DFT results

PET-OMat-S (machine-learned potential) run on TaAgPtNi in I-4m2 finished: heat of formation = -0.17 eV/atom
HSE06+D3(BJ) run on indium monoselenide (InSe) in C2/m finished: heat of formation = -0.57 eV/atom [observed: InSe (phase not stated): formation enthalpy = -118 kJ/mol (powder, 298.15 K, uncertainty 13 kJ/mol, auxiliary data not documented, oxygen combustion calorimetry)]
PET-OMat-S (machine-learned potential) run on InRhIrTi in I-4m2 finished: heat of formation = -0.61 eV/atom
rev-vdW-DF2 run on BaAuAl2Ge in I4mm (remark: doubtful: it includes the strain energy of another functional's geometry) finished: heat of formation = -0.60 eV/atom
MS2 run on PbHOBr in P63mc (remark: doubtful: it includes the strain energy of another functional's geometry) finished: heat of formation = -1.05 eV/atom
DFT-PBEsol run on ordered Sr0.75Ca0.25Cl2 in I4/mmm finished: heat of formation = -2.54 eV/atom
DFT (LDA) run on SnPd5 in R32 (remark: doubtful: it includes the strain energy of another functional's geometry) finished: heat of formation = -0.33 eV/atom
DFT (LDA) run on GaRhHfMg in F-43m finished: heat of formation = -0.55 eV/atom
DFT-r2SCAN run on Sn3SeTe2 in Immm finished: heat of formation = -0.30 eV/atom
BLYP run on ZnCdMg2O4 in P-4m2 finished: heat of formation = -2.06 eV/atom
SevenNet-0 (machine-learned potential) run on RhLaH6 in R-3m finished: heat of formation = -0.48 eV/atom
SOGGA run on Ga7AlN5As3 in P3m1 finished: heat of formation = -0.25 eV/atom
PET-OMAD-S (machine-learned potential) run on AuCa2Si in Fm-3m finished: heat of formation = -0.54 eV/atom
RPA@r2SCAN run on TiSiC2 in P63mc finished: heat of formation = -0.13 eV/atom
rSCAN run on GaCuRh2 in Fm-3m (remark: doubtful: it includes the strain energy of another functional's geometry) finished: heat of formation = -0.42 eV/atom
LAK run on scandium(III) telluride (Sc2Te3) in C2/c (remark: doubtful: it includes the strain energy of another functional's geometry) finished: heat of formation = -1.23 eV/atom
DFT-r2SCAN run on AlCuYCa in F-43m finished: heat of formation = -0.20 eV/atom
r2SCAN+D3(BJ)-ATM run on K2HSI in P21/m finished: heat of formation = -1.33 eV/atom
AM05 run on Zn2Ag in P-3m1 finished: heat of formation = -0.01 eV/atom
optB88-vdW run on Zn2Co2Ge in P-3m1 finished: heat of formation = -0.08 eV/atom
AM05 run on Cu2SiSe3 in Cc finished: heat of formation = -0.18 eV/atom
AM05 run on LaTeF in R-3m (remark: doubtful: it includes the strain energy of another functional's geometry) finished: heat of formation = -2.62 eV/atom
DFT-PBEsol run on Ru3NbTaLa in I4/mmm finished: heat of formation = -0.25 eV/atom
DFT-HSE06 run on BaCd2Sb in P4mm finished: heat of formation = -0.43 eV/atom